DFT results

Task: estimate the DFT (PBEsol) result for CaIr4Si2 [P42/mnm] (remark: without LO-TO splitting).
Answer: highest optical phonon frequency at Γ 398 cm^-1

Task: estimate the PET-OMat-S (machine-learned potential) result for V7W6 [R-3m] (remark: without LO-TO splitting).
Answer: highest optical phonon frequency at Γ 409 cm^-1

Task: estimate the PET-OMat-S (machine-learned potential) result for Ge5S2Se2Te [R3m] (remark: without LO-TO splitting).
Answer: highest optical phonon frequency at Γ 259 cm^-1

Task: estimate the PET-OMat-S (machine-learned potential) result for YSc2Al6 [P6/mmm] (remark: without LO-TO splitting).
Answer: highest optical phonon frequency at Γ 399 cm^-1

Task: estimate the EAM (force field) result for CoPdNi2 [P3m1] (remark: without LO-TO splitting).
Answer: highest optical phonon frequency at Γ 291 cm^-1

Task: estimate the DFT (r2SCAN) result for Fe3Pt2Ni5 [P4/mmm] (remark: without LO-TO splitting).
Answer: highest optical phonon frequency at Γ 283 cm^-1

Q: What does PET-OMat-S (machine-learned potential) give for V4SbSe8 [F-43m] (remark: without LO-TO splitting)?
A: The highest optical phonon frequency at Γ is 316 cm^-1.

Task: estimate the DFT (PBEsol) result for W4Mo2C3 [Cm] (remark: without LO-TO splitting).
Answer: highest optical phonon frequency at Γ 741 cm^-1

Q: What does DFT (PBEsol) give for WTaAs3 [C2/m] (remark: without LO-TO splitting)?
A: The highest optical phonon frequency at Γ is 274 cm^-1.

Q: What does MEAM (force field) give for CoPd2 [C2/m] (remark: without LO-TO splitting)?
A: The highest optical phonon frequency at Γ is 307 cm^-1.

Q: What does DFT (PBEsol) give for ZrSbSe [Immm] (remark: without LO-TO splitting)?
A: The highest optical phonon frequency at Γ is 250 cm^-1.

Task: estimate the MACE-MPA-0 (machine-learned potential) result for Y5Fe2 [C2/c] (remark: without LO-TO splitting).
Answer: highest optical phonon frequency at Γ 175 cm^-1

Task: estimate the SevenNet-0 (machine-learned potential) result for Ga2BiSbO8 [Cmmm] (remark: without LO-TO splitting).
Answer: highest optical phonon frequency at Γ 682 cm^-1

Task: estimate the DFT (PBEsol) result for Co4NiAl5 [P4/mmm] (remark: without LO-TO splitting).
Answer: highest optical phonon frequency at Γ 411 cm^-1

Task: estimate the MACE-MPA-0 (machine-learned potential) result for Rh2In2Sn [P4/mbm] (remark: without LO-TO splitting).
Answer: highest optical phonon frequency at Γ 186 cm^-1

Task: estimate the DFT (PBEsol) result for Ge2SeTe [R3m] (remark: without LO-TO splitting).
Answer: highest optical phonon frequency at Γ 186 cm^-1